DFT-LDA run on hexagonal ordered Si₀.₅Ge₀.₅ (space group P6₃/mmc) (remark: doubtful: it includes the strain energy of another functional's geometry) finished: energy relative to the Pmna structure = 271.7 meV/atom
MACE-MPA-0+D3(BJ) (machine-learned potential) run on cubic HfO₆Sr₂Zr (space group Fm3̄m) finished: energy relative to the Pmna structure = 45.35 meV/atom